{"compound": "L12-ordered Pt3Co", "method": "DFT-r2SCAN", "G-modulus [GPa]": 97, "modulus of elasticity [GPa]": 257}
{"compound": "Ta3Te", "space_group": "No. 129", "method": "DFT-r2SCAN", "G-modulus [GPa]": 27, "modulus of elasticity [GPa]": 72}
{"compound": "PdNiSi", "space_group": "No. 189", "method": "DFT-r2SCAN", "G-modulus [GPa]": 71, "modulus of elasticity [GPa]": 191}
{"compound": "Rb2PdCr2Te4", "space_group": "Pm", "method": "r²SCAN+rVV10", "G-modulus [GPa]": 18, "modulus of elasticity [GPa]": 47}
{"compound": "orthorhombic GeS", "space_group": "Pnma", "method": "DFT-r2SCAN", "G-modulus [GPa]": 19, "modulus of elasticity [GPa]": 44}
{"compound": "Zr3Nb2Sn2Si", "space_group": "I4/m", "method": "DFT-r2SCAN", "G-modulus [GPa]": 67, "modulus of elasticity [GPa]": 172}
{"compound": "Nb3TiS6", "space_group": "No. 36", "method": "DFT-PBEsol", "G-modulus [GPa]": 68, "modulus of elasticity [GPa]": 164}
{"compound": "HfCuNaS3", "space_group": "No. 63", "method": "DFT-r2SCAN", "G-modulus [GPa]": 20, "modulus of elasticity [GPa]": 53}
{"compound": "GaFe3Ta2", "space_group": "No. 166", "method": "DFT-r2SCAN", "G-modulus [GPa]": 115, "modulus of elasticity [GPa]": 286}
{"compound": "CoSbO4", "space_group": "No. 14", "method": "r²SCAN+U", "G-modulus [GPa]": 110, "modulus of elasticity [GPa]": 281}
{"compound": "Mg15CaSi8", "space_group": "No. 6", "method": "DFT-r2SCAN", "G-modulus [GPa]": 31, "modulus of elasticity [GPa]": 80}
{"compound": "cesium hexachloromolybdate(IV) (Cs2MoCl6)", "space_group": "No. 225", "method": "r²SCAN+U+rVV10", "G-modulus [GPa]": 6, "modulus of elasticity [GPa]": 16}
{"compound": "LiFe3Pd4Al8", "space_group": "Pm-3m", "method": "DFT-r2SCAN", "G-modulus [GPa]": 73, "modulus of elasticity [GPa]": 186}
{"compound": "Os4Cu3NaO12", "space_group": "No. 204", "method": "r²SCAN+U", "G-modulus [GPa]": 89.5, "modulus of elasticity [GPa]": 239}
{"compound": "InFe3", "space_group": "No. 221", "method": "DFT-r2SCAN", "G-modulus [GPa]": 37, "modulus of elasticity [GPa]": 101}
{"compound": "YNiAuZn3", "space_group": "R3m", "method": "DFT-r2SCAN", "G-modulus [GPa]": 55.1, "modulus of elasticity [GPa]": 143}
{"compound": "B2O3", "space_group": "Cmc21", "method": "DFT-r2SCAN", "G-modulus [GPa]": 166, "modulus of elasticity [GPa]": 370, "observed": "B2O3 (amorphous): shear modulus 6.9 GPa, Young's modulus 17 GPa"}
{"compound": "Fe2Ti2C", "space_group": "No. 227", "method": "DFT-r2SCAN", "G-modulus [GPa]": 107, "modulus of elasticity [GPa]": 262}
{"compound": "tristrontium silicate (Sr3SiO5)", "space_group": "No. 130", "method": "DFT-r2SCAN", "G-modulus [GPa]": 51, "modulus of elasticity [GPa]": 121}
{"compound": "Al2GaFe3", "space_group": "No. 12", "method": "DFT-r2SCAN", "G-modulus [GPa]": 82, "modulus of elasticity [GPa]": 205}
{"compound": "Ti2YCaO6", "space_group": "No. 4", "method": "r²SCAN+U", "G-modulus [GPa]": 80, "modulus of elasticity [GPa]": 210}
{"compound": "Cu4O5", "space_group": "No. 15", "method": "r²SCAN+U", "G-modulus [GPa]": 41, "modulus of elasticity [GPa]": 110}
{"compound": "Zn7Mn2Mg3K3P9", "space_group": "No. 156", "method": "DFT-r2SCAN", "G-modulus [GPa]": 35, "modulus of elasticity [GPa]": 86}
{"compound": "FeLi2O3", "space_group": "No. 12", "method": "r²SCAN+U", "G-modulus [GPa]": 62, "modulus of elasticity [GPa]": 157}